First-principles data

MgLaNi2Bi2 in P-3m1, trigonal by PET-OMat-S (machine-learned potential) => volume 21.8 Å³/atom
Mg4Zn2S4TeSe in Cm, +4.5% shear strain between [001] and [010] by DFT-HSE06 => lowest optical phonon at the zone centre (negative if imaginary) 62.91 cm⁻¹
wurtzite-kesterite Ag2ZnSnS4, +0.75% biaxial strain in the (001) plane by DFT-HSE06 => longest distance from Sn to its first shell of neighbours 2.417 Å, strain normal to the (001) plane -0.766 %
Al2NP in Pmn21, orthorhombic, -1% biaxial strain in the (001) plane by DFT-r2SCAN (remark: without LO-TO splitting) => highest zone-center phonon 657 cm-1
NbAl2 in P6/mmm, hexagonal by vdW-DF3-opt2 => volume 16.2 Å³/atom
Zr3FeO in Pm-3m, cubic, on the lattice of Zr3TiO by DFT-r2SCAN => mean distance to the nearest neighbour 2.425 Å, mean distance from the Fe site to its 12 nearest neighbours 3.167 Å
AlBN2 in R3m, rhombohedral by HSE06+BSE => refractive index at 589 nm with excitons 2.236
Sc6Zn2Al3In in I4mm by DFT-PBEsol => bulk modulus 81 GPa
AlGa3TiO8 in Cm, monoclinic by PET-MAD-S 1.6 (machine-learned potential) => volume 10.9 Å³/atom
CrSiTe3 in R-3, rhombohedral by rVV10 => volume 28.4 Å³/atom
TiRu2In in Fm-3m, cubic by DFT-r2SCAN => density 9.833 g/cm³, mean distance to the nearest neighbour 2.715 Å, lattice constant a 6.270 Å, mean distance from the Ti site to its 8 nearest neighbours 2.715 Å
ZnMoN2 in P63/mmc, hexagonal, -1.5% biaxial strain in the (10-10) plane by DFT (LDA) => energy relative to the unstrained cell 7.816 meV/atom, mean in-plane stress, positive in tension -8.971 GPa
K3LuBrCl5 in P1, triclinic by DFT-PBEsol (remark: doubtful) => hole mass (harmonic mean over directions) 2.497 m_e
Cd2ZnSeTe2 in I-4m2, on the lattice of Hg2ZnSeTe2 by DFT-r2SCAN => mean distance to the nearest neighbour 2.678 Å, mean distance from the Cd site to its 4 nearest neighbours 2.753 Å
Cu4TiTe4 in I-42m, tetragonal, at 2 GPa by DSH => theoretical band gap 1.79 eV
CdO in F-43m, cubic by DFT-r2SCAN => mean lattice thermal conductivity at 300 K 16.52 W/(m K), mean lattice thermal conductivity at 300 K with a single isotope of each element 17.15 W/(m K)